Calculations on the complex formed by oxygen on the nitrogen site and manganese on the gallium site in wurtzite gallium mononitride in P63mc (charge 0, spin 5/2, about Cs symmetry, nucleus: Ga with 4 N at 1.91 to 1.96 Å, 3.16 Å from the atom with the most spin, mean of 2 alike) with DD-PBE0 on HSE06 geometries (remark: the isotropic part lacks core polarization) yield an isotropic hyperfine parameter a(⁶⁹Ga) of 7.91 MHz and a ⁶⁹Ga anisotropic hyperfine parameter b (A∥ = a + 2b) of 0.63 MHz.